Formula & Symmetry & Case & Functional & Remark & Result \\
\hline
rhombohedral LaAlO$_{3}$ & - & strontium–hydrogen complex ($\mathrm{Sr_{La}}$–$\mathrm{H_{i}}$), charge 0, atom: O with 1 H at 0.99 Å, 2 Al at 1.96 to 2.06 Å, 3 La at 2.56 to 2.96 Å and 1 Sr at 2.87 Å, 1.0 Å from the defect & r2SCAN & - & QTAIM atomic charge of O in the ground state -1.49 e; change in O Bader charge relative to the perfect crystal 0.06 e \\
clean Mo(110) & - & Zn atom (bonded to 2 C, and to 4 Mo of the surface) of intact adsorbed ZnMe2, at a coverage of 0.89/nm² & r2SCAN ΔSCF on r2SCAN+rVV10 geometries & its lab check passed, but had no case like this; its calibration, in a metal, may not carry over; at best metastable, as a reacted form is lower & Zn 2p3/2 binding energy (referenced to the Fermi level, calibrated to one measured line) 1021.21 eV \\
polar orthorhombic (Pca21) ZrO2 with La on 6.25% of the cation sites and compensating vacancies on 1.56% of the O sites & - & clamped to the polar phase's (111) plane at +1% biaxial strain, in its own lowest orientation, one quasi-random Zr30La2O63 cell & PBEsol & not checked against measurements & total energy relative to the ferroelectric orthorhombic (Pca2_1) film 0.0 meV per formula unit \\
I* on Si-terminated IrSi(011) (b < a < c) pre-covered with 8.9 Cl nm⁻² & - & 1.57 nm² surface supercell & rev-vdW-DF2 & this method missed its lab check on clean surfaces & E$_{ads}$ (negative if bound) -2.07 eV; adsorption energy penalty vs. the clean surface (positive = weaker binding) 0.49 eV \\
theta-Al$_{2}$O$_{3}$ & - & hydrogen in an interstitial position ($\mathrm{H_{i}}$), net magnetization 1 μB (q = 0), 0 μB (q = -1) & DD-r2SCAN & one charge is never the lowest (negative U); such values missed their lab check & vertical transition energy for radiative electron capture, initial charge state 0 1.24 eV; E$_{opt}$ (vertical), electron photoionization to the conduction band from charge -1 6.56 eV; vertical emission energy for radiative capture of a hole by the defect in charge state -1 2.09 eV; vertical optical transition energy for hole ionization at q = 0 7.41 eV \\
dried amorphous SiO2, with strained, exposed Si and 1.4 free OH per nm² & - & O atom (bonded to O, and to Si of the surface) of intact adsorbed O3, coverage 0.69 per nm² & r2SCAN on r2SCAN+rVV10 geometries & one small patch, and a learned potential made the glass; the surface is metastable, as it has a lower form; less sure, as electrons probably drifted into a level that the hole pulls down & net Bader charge of the core-ionized oxygen atom, core-hole charge included -0.46 e; ΔN$_{Bader}$ of the adsorbate (core-hole state minus ground state, overestimates charge transfer) 0.57 \\
polar orthorhombic (Pca21) HfO2 with Y on 6.25% of the cation sites and compensating vacancies on 1.56% of the O sites, with the dopants filling adjacent cation planes in turn, normal to the polar phase's b axis & - & stress-free, Hf30Y2O63 cell & r2SCAN+rVV10 & - & density ρ 10.142 g/cm^3; effective polar phonon wavenumber 303 1/cm \\
the fourth transition state in the aqueous cleavage of the Mo-O bond of MoO2(OH)-OMoO2OH (a cluster model of MoO3) by HF2⁻ & - & 4 further explicit waters, etchant at 1 mol/L, a path on which the metal first binds the new group; at this point: Mo-O breaks & B3LYP-D4/C-PCM & - & molybdenum–oxygen separation along the bond to the leaving group 3.156 Å; imag. freq. (abs. value) 74 1/cm \\
zinc-blende GaAs & - & molybdenum in an interstitial position ($\mathrm{Mo_{i}}$), net magnetization 1 μB (q = +1), 0 μB (q = 0) & HSE06 & such values missed their lab check & full width at half maximum of the emission band at 0 K for electron capture at charge +1 0.11 eV; emission FWHM at 0 K for hole capture in charge state 0 0.12 eV \\
cubic HfC & Fm$\bar{3}$m, #225 & tensile loading in the [110] direction, uniaxial stress state & RPBE & - & σ$_{true}$ at 15% tensile strain 42.9 GPa \\
amorphous ternary oxide containing gallium and zinc in a mole ratio of 1 to 1 & - & Zn atom (bonded to 4 O; 3.66 Å from the defect) at an O vacancy (charge +2; the missing O was bonded to 2 Ga and 1 Zn; nearest metals Zn at 1.6 Å, Ga at 2.2 Å, Ga at 2.6 Å, Zn at 3.2 Å and Ga at 3.3 Å) & r2SCAN & such values missed their lab check; a learned potential made the glass; includes a lasting rearrangement of the glass & ⁶⁷Zn quadrupolar coupling constant C_Q 40.1 MHz; η$_{Q}$ 0.62 \\
initially bare Si(100), with buckled dimers (p(2×2)), then modified (added Br: 1.7 per nm²) & - & recoil ejection of Br from the surface, kick along the outward normal to the Br atom, which has 1 Br-Si bond to the surface and is outermost, 1.18 nm² cell at 0 K & r2SCAN & Bader's method divides the host's own bonds unreliably & average QTAIM charge of the Si atoms directly bonded to it before the impulse 0.53 e \\